{"formula": "Ni6RuGa", "sg": "Fmmm", "xc": "r²SCAN", "reflectance at 450 nm [%]": 64, "reflectance at 550 nm [%]": 66, "reflectance at 633 nm [%]": 68, "reflectance at 650 nm [%]": 69}
{"formula": "La8C3NCl4", "sg": "R-3m", "xc": "r²SCAN", "reflectance at 450 nm [%]": 20, "reflectance at 550 nm [%]": 17, "reflectance at 633 nm [%]": 23, "reflectance at 650 nm [%]": 25}
{"formula": "Sc3Pt4Zn4", "sg": "Immm", "xc": "r²SCAN", "reflectance at 450 nm [%]": 50, "reflectance at 550 nm [%]": 60, "reflectance at 633 nm [%]": 63, "reflectance at 650 nm [%]": 64}
{"formula": "Ba3Rh2In3", "sg": "Cmcm", "xc": "r²SCAN", "reflectance at 450 nm [%]": 52, "reflectance at 550 nm [%]": 53, "reflectance at 633 nm [%]": 56, "reflectance at 650 nm [%]": 56}
{"formula": "Ca2Co2Ir3B4", "sg": "Fmmm", "xc": "r²SCAN", "reflectance at 450 nm [%]": 47, "reflectance at 550 nm [%]": 48, "reflectance at 633 nm [%]": 48, "reflectance at 650 nm [%]": 49}
{"formula": "LaRhAuGa2", "sg": "P4/nmm", "xc": "r²SCAN", "reflectance at 450 nm [%]": 51, "reflectance at 550 nm [%]": 57, "reflectance at 633 nm [%]": 55, "reflectance at 650 nm [%]": 55}
{"formula": "Sr2Pd2Pt2P3", "sg": "I-4m2", "xc": "r²SCAN", "reflectance at 450 nm [%]": 41, "reflectance at 550 nm [%]": 43, "reflectance at 633 nm [%]": 47, "reflectance at 650 nm [%]": 47}
{"formula": "Y6Ni2Bi", "sg": "Immm", "xc": "r²SCAN", "reflectance at 450 nm [%]": 48, "reflectance at 550 nm [%]": 47, "reflectance at 633 nm [%]": 48, "reflectance at 650 nm [%]": 49}
{"formula": "MgCo4Si6", "sg": "I-42m", "xc": "r²SCAN", "reflectance at 450 nm [%]": 44, "reflectance at 550 nm [%]": 42, "reflectance at 633 nm [%]": 42, "reflectance at 650 nm [%]": 42}
{"formula": "Eu2Zn2P3", "sg": "C2/m", "xc": "r²SCAN", "reflectance at 450 nm [%]": 38, "reflectance at 550 nm [%]": 35, "reflectance at 633 nm [%]": 33, "reflectance at 650 nm [%]": 32}
{"formula": "HfPd6Zn", "sg": "P4/mmm", "xc": "r²SCAN", "reflectance at 450 nm [%]": 57, "reflectance at 550 nm [%]": 59, "reflectance at 633 nm [%]": 56, "reflectance at 650 nm [%]": 55}
{"formula": "hexagonal Sc3In", "sg": "P63/mmc", "xc": "r²SCAN", "reflectance at 450 nm [%]": 42, "reflectance at 550 nm [%]": 49, "reflectance at 633 nm [%]": 52, "reflectance at 650 nm [%]": 54}
{"formula": "MgAg8Al2", "sg": "C2/m", "xc": "r²SCAN", "reflectance at 450 nm [%]": 64, "reflectance at 550 nm [%]": 66, "reflectance at 633 nm [%]": 77, "reflectance at 650 nm [%]": 79}
{"formula": "Y3Ir2", "sg": "R-3c", "xc": "r²SCAN", "reflectance at 450 nm [%]": 49, "reflectance at 550 nm [%]": 47, "reflectance at 633 nm [%]": 48, "reflectance at 650 nm [%]": 48}
{"formula": "RbPtGe2", "sg": "Cmcm", "xc": "r²SCAN", "reflectance at 450 nm [%]": 37, "reflectance at 550 nm [%]": 46, "reflectance at 633 nm [%]": 43, "reflectance at 650 nm [%]": 43}
{"formula": "LaAgAu2Al2", "sg": "P-3m1", "xc": "r²SCAN", "reflectance at 450 nm [%]": 48, "reflectance at 550 nm [%]": 51, "reflectance at 633 nm [%]": 59, "reflectance at 650 nm [%]": 61}
{"formula": "Ti2NbC", "sg": "C2/m", "xc": "r²SCAN", "reflectance at 450 nm [%]": 51, "reflectance at 550 nm [%]": 49, "reflectance at 633 nm [%]": 52, "reflectance at 650 nm [%]": 52}
{"formula": "PaRuB4", "sg": "Cmmm", "xc": "r²SCAN", "reflectance at 450 nm [%]": 45, "reflectance at 550 nm [%]": 45, "reflectance at 633 nm [%]": 46, "reflectance at 650 nm [%]": 46}
{"formula": "PrMo2Si2C", "sg": "P4/mmm", "xc": "r²SCAN", "reflectance at 450 nm [%]": 45, "reflectance at 550 nm [%]": 50, "reflectance at 633 nm [%]": 55, "reflectance at 650 nm [%]": 55}
{"formula": "Ir6Al2B", "sg": "Fm-3m", "xc": "r²SCAN", "reflectance at 450 nm [%]": 64, "reflectance at 550 nm [%]": 51, "reflectance at 633 nm [%]": 44, "reflectance at 650 nm [%]": 46}
{"formula": "BaYPd4In2", "sg": "P-6m2", "xc": "r²SCAN", "reflectance at 450 nm [%]": 38, "reflectance at 550 nm [%]": 43, "reflectance at 633 nm [%]": 56, "reflectance at 650 nm [%]": 60}
{"formula": "Ca2Pt2Al3", "sg": "C2/m", "xc": "r²SCAN", "reflectance at 450 nm [%]": 48, "reflectance at 550 nm [%]": 51, "reflectance at 633 nm [%]": 54, "reflectance at 650 nm [%]": 55}
{"formula": "Mg3Pt4Sn", "sg": "I4/mmm", "xc": "r²SCAN", "reflectance at 450 nm [%]": 51, "reflectance at 550 nm [%]": 51, "reflectance at 633 nm [%]": 61, "reflectance at 650 nm [%]": 61}
{"formula": "EuBe13", "sg": "Fm-3c", "xc": "r²SCAN", "reflectance at 450 nm [%]": 44, "reflectance at 550 nm [%]": 52, "reflectance at 633 nm [%]": 52, "reflectance at 650 nm [%]": 53}